Simulation summary

Q: What does r2SCAN+D3(BJ) give for a neutral Te vacancy in Ti2SbTe2 (space group R-3m) (35-atom cell)?
A: The mean outward shift of the defect site's first shell of neighbours is 0.301 Å and the largest shift of a host atom is 0.319 Å.

Task: estimate the r²SCAN result for the (001) surface of UB12 (space group Fm-3m, cubic) (film thickness 7.4 Å).
Answer: density of states within about 0.2 eV of the Fermi level 0.536 states/eV per atom

Task: estimate the LDA result for PdIn2 (space group I4/mcm, tetragonal).
Answer: formation energy -0.4 eV per atom

Q: What does PBEsol give for neutral interstitial gallium (Ga_{i}) in La2ZnGa2 (space group C2/m, monoclinic) (30-atom supercell)?
A: The density of states within about 0.4 eV of the Fermi level is 0.657 states/eV per atom.

Task: estimate the SevenNet-l3i5+D3(BJ) (machine-learned potential) result for a neutral phosphorus vacancy (VP) (site 3 of 3) in ordered Ga0.5Al0.5P0.75As0.25 (space group Pm, monoclinic) (32-atom cell, μ_i = μ_i(pure element)).
Answer: formation energy 3.6 eV

Task: estimate the r²SCAN result for neutral antisite rhodium on the aluminum sublattice (RhAl) (next to 6 Al, 3 Co, 1 Cu and 1 Rh) in RhCoCu2Al6 (space group P3m1, trigonal) (30-atom supercell).
Answer: mean outward shift of the defect site's first shell of neighbours -0.030 Å and largest shift of a host atom 0.128 Å

Task: estimate the HSE06 result for a substitutional fluorine impurity at the oxygen site (FO) (5-fold site) in orthorhombic LaTiO3 (doped with 4.17% fluorine) (remark: doubtful: the cells may differ in a second way, such as a distortion that only some of them made, so their differences needn't come from the stated change).
Answer: density of states within about 0.4 eV of the Fermi level 0.244 states/eV per atom

Q: What does PBEsol+D3 give for a (0001) film of Ag3Sn (thickness ≈ 7 Å)?
A: The work function is 4.6 eV.

Task: estimate the rev-vdW-DF2 result for a sheet of TaSn2S2Se4 (space group C2/m, monoclinic) (1 monolayer).
Answer: work function 5.5 eV

Task: estimate the PET-MAD-S 1.6 (machine-learned potential) result for a substitutional lead impurity at the indium site (PbIn) (next to 4 Ga and 8 In) in In6GaBi (space group P4/mmm, tetragonal) (1-in-24 replacement).
Answer: substitution energy 0.1 eV

Task: estimate the rev-vdW-DF2 result for a sheet of HgHI (space group P1, triclinic) (1 monolayer).
Answer: electron affinity 4.7 eV

Task: estimate the LDA result for a neutral sulfur vacancy (VS) (site 5 of 5) in TaW3S5Se3 (space group Pm, monoclinic) (24-atom cell, μ_i = μ_i(pure element)) (remark: doubtful: it includes the strain energy of another functional's geometry).
Answer: formation energy 3.8 eV

Q: What does r²SCAN give for a neutral indium vacancy (VIn) (next to 3 Ga, 2 In and 7 Mg) in Mg4In3Ga2 (space group C2/m, monoclinic) (36-atom cell, μ_i = μ_i(pure element))?
A: The formation energy is 0.7 eV.

Q: What does HSE12s give for Fe substituting for Ta (14-fold site) in Ta2Se (space group P4/nmm) (1 in 16)?
A: The net spin moment of the cell is 4.074 μB and the largest spin moment on one atom is 3.486 μB.

Q: What does DD-r2SCANH give for a substitutional vanadium impurity at the zirconium site in ZrBr2I2 (space group P-1, triclinic) (1-in-6 replacement)?
A: The calculated gap between filled and empty levels is 2.148 eV, the net spin moment of the cell is 1 μB and the largest spin moment on one atom is 1.266 μB.

Q: What does HSE06 give for a substitutional copper impurity at the mercury site (CuHg) (next to 1 Cl and 1 P) in Hg2PCl2 (space group C2/m, monoclinic) (1-in-12 replacement)?
A: The calculated gap between filled and empty levels is 1.517 eV, the net spin moment of the cell is 1 μB and the largest spin moment on one atom is 0.602 μB.

Q: What does r²SCAN give for MgLaYAg (space group P4mm, tetragonal)?
A: The volume is 27 Å³ per atom.

Q: What does MACE-MPA-0 (machine-learned potential) give for neutral interstitial nitrogen (N_{i}) in Cu8In3Sn (space group Cm, monoclinic) (36-atom cell, μ_i = μ_i(pure element))?
A: The formation energy is 1.7 eV.

Q: What does HSE06 give for a neutral P vacancy (site 3 of 5) in In2Al6P5As3 (space group P3m1) (48-atom cell, from the pure elements) (remark: doubtful: it includes the strain energy of another functional's geometry)?
A: The formation energy is 3.0 eV.

Q: What does PBEsol+DMFT give for a neutral Mo vacancy in MoSn2 (space group I4/mcm) (24-atom cell)?
A: The largest lasting moment of a d shell in the paramagnet is 0.249 μB and the largest instantaneous moment of a d shell is 1.800 μB.

Q: What does PET-OMat-S (machine-learned potential) give for a neutral Re interstitial in Re2SeTe3 (space group P-1) (36-atom cell, from the pure elements) (remark: doubtful: it includes the strain energy of another functional's geometry)?
A: The formation energy is 4.4 eV.

Q: What does PBEsol give for the (110) surface of NpCl4 (space group I4_1/amd, tetragonal) (film thickness 17.4 Å)?
A: The magnetic moment is 0.6 μB per atom.

Task: estimate the LDA result for a substitutional zinc impurity at the gallium site (ZnGa) (next to 2 N) in Ga4NAs3 (space group Amm2, orthorhombic) (1-in-16 replacement).
Answer: density of states within about 0.4 eV of the Fermi level 0.176 states/eV per atom

Q: What does HISS give for the (11-20) surface of HfTi2MoN4 (space group P-3m1, trigonal) (film thickness 5.9 Å) (remark: doubtful: the cells may differ in a second way, such as a distortion that only some of them made, so their differences needn't come from the stated change)?
A: The density of states within about 0.2 eV of the Fermi level is 0.280 states/eV per atom.

Task: estimate the SOGGA result for the (010) surface of TaSiC2 (space group Cm, monoclinic) (film thickness 8.1 Å).
Answer: work function 4.0 eV

Q: What does HSE06 give for Si substituting for P (site 3 of 4) in InAl6P4As3 (space group R3m) (1 in 12) (remark: doubtful: it includes the strain energy of another functional's geometry)?
A: The substitution energy is 2.7 eV.

Q: What does r²SCAN give for a substitutional cadmium impurity at the copper site (CdCu) (site 2 of 2) in Rb2Cu2TiTe4 (space group C222, orthorhombic) (1-in-8 replacement)?
A: The substitution energy is 0.5 eV.

Q: What does HSE12s give for Sb substituting for Se in BSeS (space group P-1) (1 in 12)?
A: The calculated widest gap near the Fermi level is 1.146 eV, the calculated gap between filled and empty levels is 1.146 eV, the net spin moment of the cell is 1 μB and the largest spin moment on one atom is 0.189 μB.

Q: What does SCAN+rVV10 give for neutral interstitial calcium (Ca_{i}) in Ca2SnBiO6 (space group R3, rhombohedral) (30-atom supercell) (remark: doubtful: the average over energy may be far from the value at the Fermi level itself, and can even change the other way)?
A: The density of states within about 0.4 eV of the Fermi level is 0.092 states/eV per atom.

Q: What does PBEsol give for a substitutional chlorine impurity at the oxygen site (ClO) (next to 1 Co, 1 Cu and 2 Ni) in CuCoNiO4 (space group Imma, orthorhombic) (1-in-16 replacement)?
A: The substitution energy is 2.1 eV.

Task: estimate the vdW-DF2 result for a (101) film of LaSc5Zn4 (about 10 Å thick (on the ordered crystal's own axes)).
Answer: work function 3.8 eV

Q: What does r2SCAN+SOC give for a neutral Sn vacancy (3-fold site) in Sn4Bi2P (space group R-3m) (28-atom cell, from the pure elements) (remark: doubtful)?
A: The formation energy is 0.3 eV.